Calculated properties

amorphous InGaZnO4, Zn atom (bonded to 5 O; 3.60 Å from the defect) at an O vacancy holding one H (charge -1; as H on metal; the missing O was bonded to 3 In and 1 Ga; nearest metals Ga at 1.5 Å, Zn at 1.9 Å, Ga at 2.2 Å, Zn at 3.2 Å and Ga at 3.3 Å) / LAK on r²SCAN geometries (remark: such values missed their lab check; a learned potential made the glass; metals trap two of the electrons, and in HSE06 such forms are almost never as stable as charge +1) / ⁶⁷Zn NQCC (C_Q) 18.2 MHz
SnH(PH<sub>3</sub>)⁺ + H + 2e⁻ channel in electron ionization of gaseous SnH<sub>2</sub>(PH<sub>3</sub>) / B2GP-PLYP-D3(BJ)//ωB97X-D3(BJ) (remark: not checked against measurements) / thermodynamic threshold (T = 0 K) 8.93 eV
short-circuited metal-insulator-metal stack (metal: Mo(110), insulator: wurtzite Al<sub>0.67</sub>Sc<sub>0.33</sub>N(0001)), 8 cation planes thick, ordered alloy with zigzag chains of the rarer cation, bcc Mo strained to fit the film, abrupt single-domain model, at the interface that the polarization points toward / r²SCAN+rVV10 (remark: not checked against measurements) / number of contacts per unit area between film N and electrode Mo atoms 1.2 per nm² / d<sub>min</sub>(N_film–Mo_electrode) 2.66 Å / average N(film)–Mo(electrode) bond length 2.66 Å / number of contacts per unit area between film Al and electrode Mo atoms 15.7 per nm² / d<sub>min</sub>(Al_film–Mo_electrode) 2.75 Å / average Al(film)–Mo(electrode) bond length 2.94 Å
surface step TiCl(ads) → Ti(ads) + Cl(ads) on C54-phase TiSi<sub>2</sub>(111) with Si termination / rev-vdW-DF2 (remark: this method missed its lab check) / activation barrier relative to the adsorbed reactant 1.25 eV
amorphous Al<sub>2</sub>O<sub>3</sub> surface bearing 7.2 OH groups per nm², reaction [CH3S]* + MoO2Cl2 → Cl* + [CH3S]MoO2Cl at a full inhibitor layer of methanethiol (bound by MeSH + OH* → CH3S* + H2O; 4.5 per nm²), lateral cell area 1.11 nm², under 10 Pa of gas / transition-state theory on rev-vdW-DF2//r²SCAN+rVV10 (remark: not checked against measurements; an unconfirmed saddle; one patch of a glass that a learned potential made; the slab has a lower form; with estimated vibrations) / log10 of the site-normalized net reaction rate in s⁻¹ at 250 °C, with competing channels neglected 0.8 / log10 of the site-normalized net reaction rate in s⁻¹ at 400 °C, with competing channels neglected 0.5 / log10 of the site-normalized net reaction rate in s⁻¹ at 550 °C, with competing channels neglected 0.4
monoclinic HfO<sub>2</sub> (P2<sub>1</sub>/c, no. 14), interstitial ruthenium atom, net magnetization 1 μB (q = +3), 2 μB (q = +2) / DD-r²SCAN (remark: a lower electronic state was found; the spin is unsure; such barriers missed their lab check, and real ones can be far lower) / Marcus barrier for electron capture in charge state +3 1.00 eV
wurtzite Al<sub>0.67</sub>Sc<sub>0.33</sub>N co-doped with Ca (2.08% of cation sites) and Ti (2.08% of cation sites), zero pressure, one Al<sub>30</sub>Sc<sub>16</sub>TiCaN<sub>48</sub> SQS / DFT-LDA (remark: the same calculation in r2SCAN+rVV10 missed its lab check) / piezoelectric coupling coefficient k<sub>t</sub>^2 28.7 %
amorphous 3:1:2 indium-gallium-zinc oxide, O atom (bonded to 2 In and 2 Zn at 1.90 to 2.29 Å), defect-free quenched configuration #1 / r2SCAN meta-GGA (remark: such values missed their lab check; a learned potential made the glass) / ¹⁷O quadrupole coupling constant (C_Q) -2.56 MHz / electric field gradient asymmetry parameter 0.58
CH<sub>3</sub>CHC adsorbate on an ε-TaN(10-11) slab with N termination / rev-vdW-DF2 (remark: this method missed its lab check) / E<sub>form</sub> using CH<sub>4</sub> gas and H<sub>2</sub> gas as references 1.82 eV
gaseous Ge(GeH3)Cl3, name: trichloro(germyl)germane / ωB97M-V//ωB97X-D3(BJ) (remark: not checked against measurements) / IE_ad 9.81 eV / electron affinity (vertical) 0.15 eV / AEA 1.47 eV / vertical electron detachment energy of the anion 3.30 eV
β-Si3N4(0001) with 6.0 NH2 and 6.0 NH per nm², band of the antisymmetric N-H stretch of weakly hydrogen-bonded NH2 bonded to Si (7 modes per cell) at the reacting site before the step N-H* + MoCl5 → N-MoCl4* + HCl, 1.5 nm² cell / DFT (PBEsol) (remark: such values missed their lab check in r2SCAN+rVV10) / intensity-weighted centroid of the harmonic frequencies 3509 cm^-1
pair of neutral Be and P atoms in vacuum, ΔE = E<sub>pair</sub> − ΣE_atom, lowest electronic state identified / scalar-relativistic MP2 (remark: not checked against measurements) / potential energy of interaction with the atoms 1.3 Å apart 6.070 eV / potential energy of interaction with the atoms 1.4 Å apart 3.402 eV / potential energy of interaction with the atoms 1.5 Å apart 1.375 eV / potential energy of interaction with the atoms 1.6 Å apart 0.116 eV / potential energy of interaction with the atoms 1.8 Å apart -0.781 eV
amorphous Ga<sub>2</sub>O<sub>3</sub>, Ga atom (bonded to 6 O at 1.90 to 2.24 Å), defect-free quenched configuration #2 / LAK on r²SCAN geometries (remark: such values missed their lab check; a learned potential made the glass) / NQCC C_Q for Ga-71 -13.8 MHz
pristine molybdenum (110) substrate, surface Mo atom (bonded to H and 10 Mo, and to 2 C of the adsorbate; 0.1 Å above the adsorbate-free surface's top heavy atom; one of 2 alike) beside the adsorbed product of the step ZnEt* → Zn* + Et* (earlier: ZnEt2 dissociates at its bond to Et), at a coverage of 0.89/nm² / r²SCAN ΔSCF on r²SCAN+rVV10 geometries (remark: its lab check passed, but had no case like this; the product may have lower forms) / Mo 3d5/2 binding energy (referenced to the Fermi level, calibrated to one measured line) 227.87 eV / binding energy offset of the molybdenum 3d5/2 photoemission peak from the substrate's own peak -0.03 eV / initial-state Mo 3d5/2 chemical shift referenced to the substrate signal 0.04 eV / Mo 3d5/2 core-level shift from the substrate line (final-state part only) -0.07 eV
Br-covered Ir(111) at a coverage of 7.9 Br atoms/nm², starting from the clean surface, removal of one surface atom as IrBr(g), 0.76 nm² surface cell / r²SCAN+rVV10 (remark: not checked against measurements; an upper bound) / removal energy at the easiest site found, with any ligands taken from the surface 7.12 eV
gaseous NbS⁺, triplet, cation of: niobium monosulfide / PBE0-D3(BJ)//ωB97X-D3(BJ) (remark: the singlet is spin-contaminated, so the true gap is probably about twice this) / triplet-to-singlet electronic energy change 0.33 eV
reaction C6H6* → cyclo[CCHCHCHCHCH]* + H* on Ru/Si-terminated CsCl-type RuSi(110) / harmonic transition-state theory on rev-vdW-DF2 (remark: this method missed its lab check on barriers; the barrier may be too low, as DFT didn't follow the whole path) / log10 of the forward rate coefficient in s⁻¹ at 200 °C 3.2 / log10 of the forward rate coefficient in s⁻¹ at 300 °C 5.1 / log10 of the forward rate coefficient in s⁻¹ at 400 °C 6.4 / 300 °C reverse rate constant per site at unit coverages, log10(k/s⁻¹) 6.7 / log10 of the reaction probability per incident gas molecule at 300 °C -5.5
NiAl (Pm-3m, no. 221), vacancy-mediated migration of tantalum, on the Ni sublattice, in a pair with one Ni vacancy / r2SCAN meta-GGA / Q<sub>B</sub>(Ta, TS) from Bader charge analysis -1.47 e / transition-state tantalum magnetic moment 0.27 Bohr magnetons / defect relaxation volume in the saddle-point configuration 16.2 Å3 / minimum Ta-Al distance at the transition state 2.59 Å / minimum Ta-Ni distance at the transition state 2.76 Å
bare Ru(0001), O atom (in ClMoO2; bonded to Mo, and to Ru of the surface; one of 2 alike) of the adsorbed product of the step MoO2Cl2 → MoO2Cl* + Cl*, coverage 0.99 per nm² / RPBE ΔSCF on r²SCAN+rVV10 geometries (remark: not checked against measurements; the product may have lower forms) / O 1s BE shift (after adding the work function of the surface without adsorbates, reference: O attached to Mo in MoO<sub>2</sub>Cl<sub>2</sub> vapor) -3.37 eV
2,2,6,6-tetramethyl-3,5-heptanedione (enol) adsorbed on bare TiN(100), adsorbed as the whole molecule, 0.56 per square nanometre / vdW-DF2 (remark: the same calculation in r2SCAN+rVV10 missed its lab check) / E<sub>ad</sub> (negative values indicate attraction to the surface) -1.55 eV
amorphous TiO2 with 4.1 OH per nm², reaction O-H* + HfCpCl3 → O-Hf(C5H5)Cl2* + HCl (HfCpCl3 = trichloro(cyclopentadienyl)hafnium), 1.46 nm² cell, gas at 10 Pa / transition-state theory on HSE06-D3(BJ)//r²SCAN+rVV10 (remark: r2SCAN+rVV10 missed its lab check on sticking probabilities; one patch of a glass that a learned potential made; with estimated vibrations) / log10 of the site-normalized net reaction rate in s⁻¹ at 150 °C, with competing channels neglected 4.1 / log10 of the site-normalized net reaction rate in s⁻¹ at 250 °C, with competing channels neglected 4.1 / log10 of the site-normalized net reaction rate in s⁻¹ at 350 °C, with competing channels neglected 4.1 / log10 of the site-normalized net reaction rate in s⁻¹ at 450 °C, with competing channels neglected 4.0
*CH<sub>2</sub>COH → *CHCOH + *H over Ni(111) / rev-vdW-DF2 (remark: this method missed its lab check; the saddle is mainly another motion than the bond's breaking) / activation barrier relative to the adsorbed reactant 0.22 eV
elementary step *SiClN(C(CH<sub>3</sub>)(NCH<sub>3</sub>))(CH<sub>3</sub>) → *SiN(C(CH<sub>3</sub>)(NCH<sub>3</sub>))(CH<sub>3</sub>) + *Cl over NiSi<sub>2</sub>(111) (Si-terminated) / rev-vdW-DF2 (remark: this method missed its lab check) / activation barrier relative to the adsorbed reactant 0.55 eV
F-covered α-cristobalite SiO<sub>2</sub>(101) (4.9 F atoms/nm²), recoil ejection of F from the surface, kick 25° from the outward normal at a random open azimuth to the F atom, which has 1 F-Si bond to the surface and is outermost, 1.63 nm² cell at 0 K / RPBE on r²SCAN geometries (remark: not checked against measurements) / frozen-geometry removal energy E<sub>rem</sub> of neutral F 6.74 eV
homogeneous gas reaction MoO<sub>2</sub>Cl<sub>2</sub> + H → MoO<sub>2</sub>Cl + HCl (abstraction by H) / ωB97M-V//ωB97X-D3(BJ) (remark: this method missed its lab check on activation energies; a lower saddle may exist) / 298 K activation enthalpy for the doublet channel measured from the separated-reactant asymptote 14.2 kJ/mol
clean Cu<sub>2</sub>O(111), ordered monolayer of the thiol C8H18S (R-SH → RS* + H*, R = octyl, H* on a surface anion), 3.23 molecules per square nanometre, with 1 in the computational cell / BEEF-vdW on rev-vdW-DF2 geometries (remark: not checked against measurements; a non-stoichiometric surface may be more stable; includes a rearrangement of the surface) / reaction energy per molecule relative to the uncoated surface and gas-phase molecules (negative = favorable) -2.04 eV
the gas-phase dissociative electron attachment e⁻ + SnH2(iPr) → SnH(iPr)⁻ + H / CCSD(T)//ωB97X-D3(BJ) (remark: not checked against measurements) / thermodynamic threshold (T = 0 K) 0.94 eV
adsorbed CH<sub>3</sub>CH(C)NC(CH<sub>3</sub>)NCH(CH)CH<sub>3</sub> on Co(0001) / r²SCAN+rVV10//rev-vdW-DF2 (remark: the same calculation in rev-vdW-DF2 missed its lab check; its magnetic state may differ from rev-vdW-DF2's) / formation energy w.r.t. CH<sub>4</sub>(g) + NH<sub>3</sub>(g) + H<sub>2</sub>(g) 8.98 eV
substitutional Sn on the B site next to V_N in suspended monolayer h-BN / HSE06 hybrid DFT (remark: depends on the cell's size; not checked against measurements) / complex binding energy (positive = bound) for neutral pair from neutral constituents 5.39 eV
dissociative electron capture by gaseous SiHCl<sub>2</sub>I to give SiHCl<sub>2</sub>⁻ and atomic iodine / r²SCAN-D4//ωB97X-D3(BJ) (remark: not checked against measurements) / thermodynamic threshold (T = 0 K) 0.90 eV
the aqueous cleavage of the Si-Si bond of SiH2(SiH3)-SiH3 (a cluster model of silicon) by HF, 3 further explicit waters, etchant at 1 mol/L, direct path with no adduct / ωB97M-V/C-PCM//B3LYP-D4 (remark: this method missed its lab check; the change with temperature is unreliable) / log10 of the Eyring rate constant per bond (s⁻¹) at 80 °C and 1 M etchant -5.0
wurtzite Al<sub>0.83</sub>Sc<sub>0.17</sub>N with charge-compensating vacancies on 2.08% of cation sites and 2.08% of N sites, zero pressure, one Al<sub>39</sub>Sc<sub>8</sub>N<sub>47</sub> SQS / r²SCAN+rVV10 / density ρ 3.263 g cm⁻³ / effective frequency of polar phonons polarized perpendicular to c 625 cm^-1 / effective polar phonon frequency along c 526 cm^-1